{"formula": "β-Si3N4(10-10) with 4.5 HF/nm² adsorbed on the bare surface", "case": "reaction HF(g) → HF(surface, split or whole), 1.32 nm² cell", "xc": "r²SCAN+rVV10", "remark": "not checked against measurements; a rebuilt layer, which a real surface needn't reach", "mean energy change of the reaction on going from zero to this coverage [eV]": -4.70, "interval-averaged reaction energy (coverage from 3.0/nm² to the current coverage) [eV]": -4.41}
{"formula": "initially bare Cu(111), after adsorbing 6.1 I per nm²", "case": "reaction I(g) → I(surface), 0.66 nm² cell", "xc": "RPBE//r²SCAN+rVV10", "remark": "r2SCAN+rVV10 missed its lab check", "mean energy change of the reaction on going from zero to this coverage [eV]": -2.10}